Computed values

When chromium niobate (I4₁md) is calculated with r²SCAN+U, the F_vib including zero-point energy at 50 K is 73 meV atom⁻¹, the F_vib including zero-point energy at 100 K is 72 meV atom⁻¹, the F_vib including zero-point energy at 200 K is 65 meV atom⁻¹, the F_vib including zero-point energy at 298 K is 52 meV atom⁻¹, the F_vib including zero-point energy at 600 K is -24 meV atom⁻¹ and the F_vib including zero-point energy at 1000 K is -179 meV atom⁻¹. When Sn₃(P₂O₇)₂ (P2₁/c) is calculated with r2SCAN, the F_vib including zero-point energy at 50 K is 90 meV atom⁻¹, the F_vib including zero-point energy at 100 K is 88 meV atom⁻¹, the F_vib including zero-point energy at 200 K is 78 meV atom⁻¹, the F_vib including zero-point energy at 298 K is 63 meV atom⁻¹, the F_vib including zero-point energy at 600 K is -17 meV atom⁻¹ and the F_vib including zero-point energy at 1000 K is -173 meV atom⁻¹. We ran r²SCAN+U on CoFeF₄ (P2₁/c) and found that its F_vib including zero-point energy at 50 K is 49 meV atom⁻¹, its F_vib including zero-point energy at 100 K is 47 meV atom⁻¹, its F_vib including zero-point energy at 200 K is 36 meV atom⁻¹, its F_vib including zero-point energy at 298 K is 15 meV atom⁻¹, its F_vib including zero-point energy at 600 K is -88 meV atom⁻¹ and its F_vib including zero-point energy at 1000 K is -282 meV atom⁻¹. When Y2As4O9 (P-1) is calculated with r2SCAN, the F_vib including zero-point energy at 50 K is 64 meV atom⁻¹, the F_vib including zero-point energy at 100 K is 61 meV atom⁻¹, the F_vib including zero-point energy at 200 K is 50 meV atom⁻¹, the F_vib including zero-point energy at 298 K is 31 meV atom⁻¹, the F_vib including zero-point energy at 600 K is -64 meV atom⁻¹ and the F_vib including zero-point energy at 1000 K is -245 meV atom⁻¹. We ran r²SCAN+rVV10 on YInSe₃ (P3m1) and found that its F_vib including zero-point energy at 50 K is 24 meV atom⁻¹, its F_vib including zero-point energy at 100 K is 19 meV atom⁻¹, its F_vib including zero-point energy at 200 K is -5 meV atom⁻¹, its F_vib including zero-point energy at 298 K is -41 meV atom⁻¹, its F_vib including zero-point energy at 600 K is -193 meV atom⁻¹ and its F_vib including zero-point energy at 1000 K is -455 meV atom⁻¹. When ZnNiFe₄O₈ (R3m) is calculated with r²SCAN+U, the F_vib including zero-point energy at 50 K is 66 meV atom⁻¹, the F_vib including zero-point energy at 100 K is 65 meV atom⁻¹, the F_vib including zero-point energy at 200 K is 58 meV atom⁻¹, the F_vib including zero-point energy at 298 K is 43 meV atom⁻¹, the F_vib including zero-point energy at 600 K is -37 meV atom⁻¹ and the F_vib including zero-point energy at 1000 K is -201 meV atom⁻¹. We ran r2SCAN on Sr3VO6 (Cmc21) and found that its F_vib including zero-point energy at 50 K is 57 meV atom⁻¹, its F_vib including zero-point energy at 100 K is 54 meV atom⁻¹, its F_vib including zero-point energy at 200 K is 41 meV atom⁻¹, its F_vib including zero-point energy at 298 K is 20 meV atom⁻¹, its F_vib including zero-point energy at 600 K is -84 meV atom⁻¹ and its F_vib including zero-point energy at 1000 K is -278 meV atom⁻¹. We ran r2SCAN on rubidium dodecahydro-closo-dodecaborate (Fm-3) and found that its F_vib including zero-point energy at 50 K is 181 meV atom⁻¹, its F_vib including zero-point energy at 100 K is 179 meV atom⁻¹, its F_vib including zero-point energy at 200 K is 174 meV atom⁻¹, its F_vib including zero-point energy at 298 K is 166 meV atom⁻¹, its F_vib including zero-point energy at 600 K is 120 meV atom⁻¹ and its F_vib including zero-point energy at 1000 K is 21 meV atom⁻¹. We ran r²SCAN+U on LiLa₄CoO₈ (Cmmm) and found that its F_vib including zero-point energy at 50 K is 54 meV atom⁻¹, its F_vib including zero-point energy at 100 K is 52 meV atom⁻¹, its F_vib including zero-point energy at 200 K is 40 meV atom⁻¹, its F_vib including zero-point energy at 298 K is 20 meV atom⁻¹, its F_vib including zero-point energy at 600 K is -82 meV atom⁻¹ and its F_vib including zero-point energy at 1000 K is -273 meV atom⁻¹. We ran r2SCAN on SrWON₂ (Pca2₁) and found that its F_vib including zero-point energy at 50 K is 66 meV atom⁻¹, its F_vib including zero-point energy at 100 K is 64 meV atom⁻¹, its F_vib including zero-point energy at 200 K is 53 meV atom⁻¹, its F_vib including zero-point energy at 298 K is 34 meV atom⁻¹, its F_vib including zero-point energy at 600 K is -59 meV atom⁻¹ and its F_vib including zero-point energy at 1000 K is -238 meV atom⁻¹. When Sr3W2O9 (C2/c) is calculated with r2SCAN, the F_vib including zero-point energy at 50 K is 62 meV atom⁻¹, the F_vib including zero-point energy at 100 K is 59 meV atom⁻¹, the F_vib including zero-point energy at 200 K is 47 meV atom⁻¹, the F_vib including zero-point energy at 298 K is 27 meV atom⁻¹, the F_vib including zero-point energy at 600 K is -71 meV atom⁻¹ and the F_vib including zero-point energy at 1000 K is -257 meV atom⁻¹. We ran r2SCAN on V₃B₂ (P4/mbm) and found that its F_vib including zero-point energy at 50 K is 78 meV atom⁻¹, its F_vib including zero-point energy at 100 K is 78 meV atom⁻¹, its F_vib including zero-point energy at 200 K is 74 meV atom⁻¹, its F_vib including zero-point energy at 298 K is 63 meV atom⁻¹, its F_vib including zero-point energy at 600 K is -4 meV atom⁻¹ and its F_vib including zero-point energy at 1000 K is -146 meV atom⁻¹.